DFT results

With r²SCAN+rVV10, we obtain for Ga2TeSe2 (Cc) a band centre from the valence band top (filled shells, Te 5p) of -2.70 eV, an electrons per atom (filled shells, Se 4p) of 4.4 and a band centre from the valence band top (filled shells, Se 4p) of -2.67 eV.